Within r²SCAN+rVV10, C32H34N4O2 (P-1) is found to have an electron m* at 5° relative to the a axis of 5.4 m_e.
TiNbF6 (I4/mmm) was studied in r²SCAN+U, where its mn* parallel to the (001) plane equals 3.9 m_e and its me*[001] equals 11 m_e.